Computed values

| Crystal | Case | Method | Remark | ¹⁷O C_Q [MHz] |
|---|---|---|---|---|
| amorphous InGaZnO4 | O atom (bonded to 1 In, 1 Ga and 1 Zn; 3.06 Å from the defect) at interstitial H (charge -1; as H on metal; nearest metals Zn at 1.7 Å, Zn at 1.7 Å, Ga at 2.8 Å, Zn at 3.4 Å and Ga at 3.5 Å) | LAK on r2SCAN geometries | such values missed their lab check; a learned potential made the glass; usually not the lowest form at this charge; includes a lasting rearrangement of the glass | 5.14 |